With transition-state theory on r²SCAN+rVV10, we obtain for (cyclopentadienyl)tris(dimethylamido)hafnium adsorbed on a full inhibitor layer of 1,3-dimethylimidazol-2-ylidene (bound by IMe + H* → C5H9N2*; 0.7 per nm²) on amorphous SiO2 with 4.1 OH per nm² (1.45 nm² cell, gas at 10 Pa) (remark: not checked against measurements; one patch of a glass that a learned potential made; the slab has a lower form; with estimated vibrations) a lg θeq for molecular adsorption at 250 °C, with no reactions considered of -9.7.

With r²SCAN+rVV10//rev-vdW-DF2, we obtain for the reaction RuO(PhEt)* → Ru(PhEt)* + O* on Ru(0001) (PhEt: ethylbenzene) (remark: the same calculation in rev-vdW-DF2 missed its lab check) an activation energy from the adsorbed reactant of 0.17 eV.

With r²SCAN+rVV10, we obtain for the reaction PH3(g) + Cl* → PH2* + HCl(g) (exchange with a surface group; the two bonds swap partners) at a surface Si atom on Si(001)-(2×1):Cl (2.36 nm² surface cell) (remark: not checked against measurements; includes a rearrangement after desorption) an overall barrier height, largest energy difference between any state and a later, higher one, counting desorption of 0.94 eV.

Calculations on a Ga atom (neighbours O at 1.83, 1.84, 1.84 and 1.88 Å; nearest metal Ga at 3.17 Å) in amorphous ternary oxide containing gallium and zinc in a mole ratio of 2 to 1 (sample 2, generated by quenching, no defect introduced) with DFT-r2SCAN (remark: not checked against measurements; a learned potential made the glass) yield an initial-state ΔBE(Ga 1s) vs. the Ga mean in the defect-free film of 0.25 eV.

Calculations on a Ga atom (bonded to 4 O; 3.92 Å from the defect) at interstitial H (charge -1; as H on metal; nearest metals Zn at 1.7 Å, In at 2.2 Å, In at 2.2 Å, Ga at 2.9 Å and In at 3.3 Å) in low-density a-InGaZnO4 (ρ = 4.75 g/cm³) with DFT-r2SCAN (remark: such values missed their lab check; a learned potential made the glass; usually not the lowest form at this charge; includes a lasting rearrangement of the glass) yield a ⁷¹Ga quadrupole coupling C_Q (eQV_zz/h) of 12.7 MHz and a quadrupolar asymmetry parameter ηQ of 0.38.

Calculations on cyclo[C(CC)CHCH(O)CHCHCH]* → cyclo[C(CC)CCH(O)CHCHCH]* + H* on Mo(111) with optB88-vdW//rev-vdW-DF2 (remark: not checked against measurements) yield a reaction energy for separately adsorbed reactants and products of -0.33 eV.

With HSE06 on r²SCAN geometries, we obtain for an O atom (bonded to 2 In and 2 Zn; 2.58 Å from the defect) at an O vacancy (charge +2; the missing O was bonded to 2 In and 2 Zn; nearest metals Zn at 2.2 Å, In at 2.4 Å, In at 2.5 Å, Zn at 2.7 Å and Ga at 3.4 Å) in amorphous indium gallium zinc oxide with an atomic ratio of In:Ga:Zn = 3:1:1 (remark: such values missed their lab check; a learned potential made the glass) a ¹⁷O quadrupole coupling C_Q (eQV_zz/h) of 1.98 MHz.

Calculations on SiMeCl3 adsorbed on hydroxylated α-Al2O3(0001), with 15.3 bridging OH per nm² (not dissociated, surface concentration 0.73E14 cm-2) with ωB97M-V//r²SCAN+rVV10 (remark: not checked against measurements) yield a binding energy to the surface (negative if bound) of -0.57 eV.

Calculations on interstitial C in monoclinic HfO2 in P21/c (net spin 1 μB at charge -3 and 0 μB at charge -4, in a metastable form at charge -3) with DD-r²SCAN (remark: one charge is never the lowest (negative U); the same atoms are lower as another defect; an unsure charge correction; the host also self-traps holes; such barriers missed their lab check, and real ones can be far lower) yield a ΔEb for h⁺ capture (Marcus), initial charge state -4 of 1.83 eV.

With DFT-r2SCAN, we obtain for copper diffusion by exchange with a vacancy in zirconium mononitride (ZrN) in Fm-3m (N-site substitutional–vacancy pair, vacancy also on the N site) (remark: this method missed its lab check) an activation energy of diffusion at a fixed vacancy concentration of 3.01 eV.

Calculations on the gas-phase NbF5 + Al(C2H5)3 ligand-exchange product complex before dissociation into Nb(C2H5)F4 and Al(C2H5)2F (multiplicity = 1) with ωB97M-V//ωB97X-D3(BJ) (remark: not checked against measurements) yield a ΔH(298 K) relative to separated reactants of -180.8 kJ/mol.

Calculations on orthorhombic Pca2₁ ZrO2 ((001) growth plane, +2% biaxial strain) with r²SCAN+rVV10 yield a calculated density of 5.869 g/cc and an effective IR-active phonon frequency of 286 cm-1.